Computed values

triclinic NiFe2P (space group P1), Os on the Fe site (Os_{Fe}) (next to 7 Fe, 3 Ni and 4 P), 1/16 substitution | PBEsol+DMFT | largest lasting moment of a d shell in the paramagnet: 1.993 μB | largest instantaneous moment of a d shell: 2.437 μB
1T-TiS2, Se on the Ti site (Se_{Ti}), 1/9 substitution | PBEsol+DMFT | largest lasting moment of a d shell in the paramagnet: 0.060 μB | largest instantaneous moment of a d shell: 1.446 μB
tetragonal TiZn2O4, Mn on the Zn site (Mn_{Zn}) (4-fold site), 1/8 substitution | PBEsol+DMFT | largest lasting moment of a d shell in the paramagnet: 4.802 μB | largest instantaneous moment of a d shell: 4.823 μB
cubic NiIrTiSc (space group F-43m) | PBEsol+DMFT | largest lasting moment of a d shell in the paramagnet: 0.158 μB | largest instantaneous moment of a d shell: 1.605 μB | mass enhancement of the quasiparticles: 1.244
MnB2 (space group P6/mmm), F substituting for B, 1 in 16 | PBEsol+DMFT | largest lasting moment of a d shell in the paramagnet: 1.786 μB | largest instantaneous moment of a d shell: 2.526 μB
rhombohedral Ga2Co4MnV (space group R-3m) | PBEsol+DMFT | largest lasting moment of a d shell in the paramagnet: 3.434 μB | largest instantaneous moment of a d shell: 3.613 μB
Zr3Fe (space group P4/mmm) | PBEsol+DMFT | largest lasting moment of a d shell in the paramagnet: 0.581 μB | largest instantaneous moment of a d shell: 1.772 μB | mass enhancement of the quasiparticles: 1.372
Rb2NiAs2 (space group Cmcm) | PBEsol+DMFT | largest lasting moment of a d shell in the paramagnet: 0.000 μB | largest instantaneous moment of a d shell: 0.771 μB
orthorhombic NiZrGe (space group Pnma) | PBEsol+DMFT | largest lasting moment of a d shell in the paramagnet: 0.035 μB | largest instantaneous moment of a d shell: 1.014 μB | mass enhancement of the quasiparticles: 1.171
monoclinic H2MnAsO5 (space group C2/c), neutral vacancy on the O sublattice (V_{O}) (next to 1 As and 1 Mn), supercell of 36 atoms | PBEsol+DMFT (remark: not the ground state) | largest lasting moment of a d shell in the paramagnet: 3.940 μB | largest instantaneous moment of a d shell: 4.017 μB
triclinic FeMo3S4 (space group P-1) | PBEsol+DMFT | largest lasting moment of a d shell in the paramagnet: 3.024 μB | largest instantaneous moment of a d shell: 3.122 μB
tetragonal FeBaP (space group P4/nmm) | PBEsol+DMFT | largest lasting moment of a d shell in the paramagnet: 0.260 μB | largest instantaneous moment of a d shell: 1.708 μB | mass enhancement of the quasiparticles: 1.235
tetragonal Nb4O5 (space group P4_2/nmc), Hf on the Nb site (Hf_{Nb}), 1/16 substitution | PBEsol+DMFT | largest lasting moment of a d shell in the paramagnet: 0.511 μB | largest instantaneous moment of a d shell: 1.617 μB
trigonal SiC (space group P3m1), Cu on the Si site (Cu_{Si}) (site 5 of 5), 1/35 substitution | PBEsol+DMFT | largest lasting moment of a d shell in the paramagnet: 0.033 μB | largest instantaneous moment of a d shell: 0.413 μB
LaMn2Al2C (space group P4/mmm), neutral C-on-Al antisite, 24-atom cell | PBEsol+DMFT | largest lasting moment of a d shell in the paramagnet: 0.944 μB | largest instantaneous moment of a d shell: 2.137 μB
D88 Zr5Si3, Cr on the Zr site (Cr_{Zr}) (8-fold site), 1/20 substitution | PBEsol+DMFT | largest lasting moment of a d shell in the paramagnet: 0.532 μB | largest instantaneous moment of a d shell: 2.112 μB
(100) tetragonal Sn2Ti2Sc2O surface (space group I4/mmm), d_slab = 4.1 Å | PBEsol+DMFT | largest lasting moment of a d shell in the paramagnet: 0.792 μB | largest instantaneous moment of a d shell: 1.792 μB
triclinic MnBaP2O7 (space group P-1) | PBEsol+DMFT | largest lasting moment of a d shell in the paramagnet: 4.870 μB | largest instantaneous moment of a d shell: 4.883 μB
orthorhombic SnVS3Se (space group Ima2) | PBEsol+DMFT | largest lasting moment of a d shell in the paramagnet: 1.015 μB | largest instantaneous moment of a d shell: 1.962 μB
hexagonal MnMg15 (space group P-6m2) | PBEsol+DMFT | largest lasting moment of a d shell in the paramagnet: 3.248 μB | largest instantaneous moment of a d shell: 3.368 μB
rhombohedral PtV3S7Te (space group R3m) | PBEsol+DMFT | largest lasting moment of a d shell in the paramagnet: 0.900 μB | largest instantaneous moment of a d shell: 1.972 μB | mass enhancement of the quasiparticles: 1.896
PdCo, film with its surfaces parallel to the (0001) planes, t_film ≈ 8 Å, surface ∥ parent {111}_cubic, outermost Pd → Ag | PBEsol+DMFT | largest lasting moment of a d shell in the paramagnet: 1.095 μB | largest instantaneous moment of a d shell: 1.701 μB | mass enhancement of the quasiparticles: 3.017
orthorhombic MnGe2 (space group Fmmm) | PBEsol+DMFT | largest lasting moment of a d shell in the paramagnet: 1.246 μB | largest instantaneous moment of a d shell: 2.222 μB | mass enhancement of the quasiparticles: 3.595
MoCoGa (space group I4mm), neutral Co vacancy, 27-atom cell | PBEsol+DMFT | largest lasting moment of a d shell in the paramagnet: 0.294 μB | largest instantaneous moment of a d shell: 1.763 μB